Computed values

When LiMnRuBr6 [No. 149] is calculated with r²SCAN+U+rVV10, the largest atomic moment is 4.52 μB, the magnetisation is 0.00 T and the lead of parallel spins over the best other order is -3 meV per magnetic atom.